First-principles data

body-centered cubic V, uniaxial ε_[111] = +1.5%, ε⊥ = 0 / PET-OMAD-S (machine-learned potential) / energy relative to the unstrained cell: 1.397 meV/atom / uniaxial stress, positive in tension: 2.285 GPa
cubic perovskite KTaO3, ε_[001] = +1.2%, uniaxial / GGA-PBEsol / energy relative to the unstrained cell: 2.346 meV/atom / uniaxial stress, positive in tension: 4.859 GPa
Al1 B1 N2 in Pc, ε_[001] = +0.5%, uniaxial / r2SCAN+rVV10 / energy relative to the unstrained cell: 0.331 meV/atom / uniaxial stress, positive in tension: 2.650 GPa
ordered ZnS0.75Te0.25 in R3m, ε_[0001] = -1.5%, uniaxial / LDA / energy relative to the unstrained cell: 1.769 meV/atom / uniaxial stress, positive in tension: -1.746 GPa
Ge1 N4 Sc2 Zn1 in I-4, +2.4% biaxial strain parallel to (110), zero out-of-plane strain / r²SCAN / energy relative to the unstrained cell: 16.01 meV/atom / mean in-plane stress, positive in tension: 7.941 GPa
alpha-BeO, ε_[1-100] = +1%, uniaxial / CHGNet 0.3.0 (machine-learned potential) / energy relative to the unstrained cell: 0.428 meV/atom / uniaxial stress, positive in tension: 1.845 GPa
beta-TeO3, -4.5% biaxial strain parallel to (11-20), zero out-of-plane strain / r²SCAN / energy relative to the unstrained cell: 57.43 meV/atom / mean in-plane stress, positive in tension: -19.54 GPa
zinc blende InN, ε_[111] = +1.2%, uniaxial / PET-MAD-S 1.6+D3(BJ) (machine-learned potential) / energy relative to the unstrained cell: 1.364 meV/atom / uniaxial stress, positive in tension: 2.456 GPa
As2 B4 P1 Sb1 in Pmm2, +1% biaxial strain parallel to (100), zero out-of-plane strain / GGA-PBEsol / energy relative to the unstrained cell: 3.033 meV/atom / mean in-plane stress, positive in tension: 3.458 GPa
Al1 Ga2 Ir3 in P4/mmm, +1.5% biaxial strain parallel to (001), zero out-of-plane strain / HSE / energy relative to the unstrained cell: 10.50 meV/atom / mean in-plane stress, positive in tension: 7.992 GPa
Ba4 O1 P2 in Cmce, (001) biaxial strain, ε = +1% / optB88-vdW / energy relative to the unstrained cell: 1.186 meV/atom / mean in-plane stress, positive in tension: 0.581 GPa
ottemannite (Sn2S3) in Pnma, ε_[010] = +0.5%, uniaxial / GGA-PBEsol / energy relative to the unstrained cell: 0.127 meV/atom / uniaxial stress, positive in tension: 0.355 GPa
GeBi4Te7 in P-3m1, -1% biaxial strain in the (0001) plane / r2SCAN+rVV10 / energy relative to the unstrained cell: 1.549 meV/atom / mean in-plane stress, positive in tension: -0.741 GPa
Mg1 O3 Zn2 in I-4m2, (001) biaxial strain, ε = +2% / GGA-PBEsol / energy relative to the unstrained cell: 2.398 meV/atom / mean in-plane stress, positive in tension: 1.716 GPa
ordered NbAs0.5P0.5 in Pc, [100], [010] shear strain component = +5.4% / r²SCAN / energy relative to the unstrained cell: 12.98 meV/atom / shear stress: 4.498 GPa
Zn2SnSiN4 in I-4, +2% biaxial strain in the (001) plane / MACE-MPA-0 (machine-learned potential) / energy relative to the unstrained cell: 5.398 meV/atom / mean in-plane stress, positive in tension: 3.442 GPa
Ge1 Lu2 Mg1 O6 in R3, (0001) biaxial strain, ε = +1.2% / r²SCAN / energy relative to the unstrained cell: 3.907 meV/atom / mean in-plane stress, positive in tension: 4.660 GPa
Mg6 Se1 Te5 in R3, (10-10) biaxial strain, ε = +3% / PET-OMat-S (machine-learned potential) / energy relative to the unstrained cell: 10.68 meV/atom / mean in-plane stress, positive in tension: 1.700 GPa
ordered SnS0.4Se0.4Te0.2 in R3m, (10-10) biaxial strain, ε = +2.4% / HSE03 (remark: doubtful: the cells may differ in a second way, such as a distortion that only some of them made, so their differences needn't come from the stated change) / energy relative to the unstrained cell: 5.259 meV/atom
Ca1 O4 W1 in I41/a, [001], [110] shear strain component = +0.75% / GGA-PBEsol / energy relative to the unstrained cell: 0.066 meV/atom / shear stress: 0.220 GPa
Ba5Te3SSe in Cm, +3.6% shear strain between [001] and [010] / GGA-PBEsol / energy relative to the unstrained cell: 4.420 meV/atom / shear stress: 1.029 GPa
Cu2 Ga1 O4 Sc1 in P-3m1, +2.25% biaxial strain parallel to (0001), zero out-of-plane strain / PET-OMat-S (machine-learned potential) / energy relative to the unstrained cell: 9.909 meV/atom / mean in-plane stress, positive in tension: 5.461 GPa
Al1 Cs2 Sc1 Te4 in C2, +3% biaxial strain parallel to (001), zero out-of-plane strain / GGA-PBEsol / energy relative to the unstrained cell: 5.269 meV/atom / mean in-plane stress, positive in tension: 0.617 GPa
Br1 F6 Rb1 in R-3m, (10-10) biaxial strain, ε = -1.5% / r2SCAN+D3(BJ)-ATM / energy relative to the unstrained cell: 1.009 meV/atom / mean in-plane stress, positive in tension: -0.693 GPa
Ag1 B1 Ti1 in Cmcm, +2.4% biaxial strain parallel to (100), zero out-of-plane strain / MACE-MPA-0 (machine-learned potential) / energy relative to the unstrained cell: 14.17 meV/atom / mean in-plane stress, positive in tension: 6.798 GPa
Ga2 Si1 Te1 in I-42d, uniaxial ε_[001] = +2%, ε⊥ = 0 / r²SCAN / energy relative to the unstrained cell: 2.983 meV/atom / uniaxial stress, positive in tension: 1.832 GPa
Al1 As3 Ga1 In1 in P3m1, ε_[0001] = -1.5%, uniaxial / GGA-PBEsol / energy relative to the unstrained cell: 1.996 meV/atom / uniaxial stress, positive in tension: -1.717 GPa
Al1 C1 N1 Si1 in P3m1, (11-20) biaxial strain, ε = -3% / GGA-PBEsol / energy relative to the unstrained cell: 27.92 meV/atom / mean in-plane stress, positive in tension: -14.36 GPa
Si in Ia-3, +3.6% shear strain between [001] and [110] / LAK / energy relative to the unstrained cell: 5.821 meV/atom / shear stress: 2.820 GPa
Au4 Pt1 in I4/m, (100) biaxial strain, ε = -1.5% / EAM (force field) / energy relative to the unstrained cell: 3.542 meV/atom / mean in-plane stress, positive in tension: -2.259 GPa
Ag1 S1 Sc1 Se1 in Cm, -3% biaxial strain parallel to (010), zero out-of-plane strain / optPBE-vdW / energy relative to the unstrained cell: 18.58 meV/atom / mean in-plane stress, positive in tension: -4.878 GPa
Ga3PAs2 in P3m1, +1.5% uniaxial strain along [0001], other dimensions held / MACE-MPA-0+D3(BJ) (machine-learned potential) / energy relative to the unstrained cell: 2.235 meV/atom / uniaxial stress, positive in tension: 2.147 GPa